First-principles data

O6 Pb1 Sn1 Ti2 [P4/mmm, #123], at 4.5 GPa by DFT-r2SCAN => harmonic mean of the directional hole effective masses 0.416 m0
K2 O6 Ta1 V1 [Fm-3m, #225] by DFT-PBEsol (remark: doubtful) => harmonic mean of the directional hole effective masses 1.428 m0
InScN2 [C2/m] by DFT-PBE (remark: doubtful) => harmonic mean of the directional hole effective masses 0.617 m0
LaHfNO2 [Pmma], at 12 GPa by revTPSS => harmonic mean of the directional hole effective masses 0.556 m0
Ba1 Ca1 O6 Sn2 [P4/mmm, #123], keeping the BaPbSn2O6 lattice by DFT-PBEsol (remark: doubtful: the gap is so narrow that the bands may be inverted) => harmonic mean of the directional hole effective masses 1.849 m0
Se1 Te1 W1 [P-6m2, #187], (0001) biaxial strain, ε∥ = +3%, ε⊥ = 0 by GLLB-SC => harmonic mean of the directional hole effective masses 0.559 m0
wurtzite CdTe by DFT-r2SCAN => harmonic mean of the directional hole effective masses 0.246 m0 [measured: CdTe (zincblende, F-43m): hole mass = 0.66 m_e]
In2GaAl4P7 [Imm2], -0.5% biaxial strain in the (001) plane by DFT-PBE => harmonic mean of the directional hole effective masses 0.366 m0, strain energy 0.421 meV/atom, average in-plane stress (σxx + σyy)/2 (tensile > 0) -0.581 GPa
Cl2 Ga2 Mg3 O5 [I4/mmm, #139] by PBE+D3(BJ) => harmonic mean of the directional hole effective masses 1.316 m0
ordered Ge1.5Si1.5N4 [R3, #146] by DFT-PBE (remark: doubtful) => harmonic mean of the directional hole effective masses 1.498 m0
KLiNb2O6 [R3], -3% biaxial strain in the (0001) plane by DFT-PBE (remark: doubtful) => harmonic mean of the directional hole effective masses 3.073 m0
I1 K1 Mg1 Ni1 O6 [P312, #149], +1.2% equibiaxial strain in (0001) by DFT-r2SCAN (remark: doubtful) => harmonic mean of the directional hole effective masses 3.770 m0